DFT results

pristine TiN(100), C atom (bonded to 3 H and N; one of 3 alike) of intact adsorbed NMe3, coverage 0.86 per nm² / RPBE ΔSCF on r²SCAN+rVV10 geometries (remark: its lab check passed, but had no case like this; the hole is probably overscreened in this small cell) / C 1s core-level binding energy relative to EF (calibrated against one experimental peak): 286.96 eV
amorphous In-Ga-Zn oxide (In:Ga:Zn = 1:1:2), O atom (bonded to 1 In, 1 Ga and 1 Zn; 3.88 Å from the defect) at interstitial H (charge -1; as H on metal; nearest metals Zn at 1.7 Å, In at 1.9 Å, Zn at 3.2 Å, Ga at 3.3 Å and Ga at 3.3 Å) / HSE06 on r²SCAN geometries (remark: such values missed their lab check; a learned potential made the glass; usually not the lowest form at this charge) / ¹⁷O quadrupole coupling C_Q (eQV_zz/h): 5.64 MHz
OH-covered m-ZrO2(-111) with 4.5 nm⁻² bridge-bonded OH, after one-for-one Cl-for-OH exchange of 3.0 OH nm⁻², reaction OH(surface) + HCl(g) → Cl(surface) + H2O(g), 1.33 nm² cell / rev-vdW-DF2//r²SCAN+rVV10 (remark: not checked against measurements) / mean differential reaction energy over the range from zero to this coverage: -0.44 eV / coverage-averaged reaction energy, 1.5 nm⁻² → this coverage: -0.31 eV
reaction Ru(acac)3(g) + 15 SiHCl3(g) → RuSi(s) + 15/2 SiCl4(g) + 13/2 SiCl2(g) + 15/2 C2H2(g) + 7/2 H2(g) + 2 HCl(g) + 6 H2O(g), acac: acetylacetonate / r²SCAN+rVV10//rev-vdW-DF2 (remark: this method missed its lab check, putting depositions too far uphill) / electronic energy of reaction: 30.08 eV / Gibbs free energy change at 200 °C for gaseous reactants and products each at 1 bar: 16.91 eV / Gibbs free energy change at 300 °C for gaseous reactants and products each at 1 bar: 14.39 eV / Gibbs free energy change at 400 °C for gaseous reactants and products each at 1 bar: 11.88 eV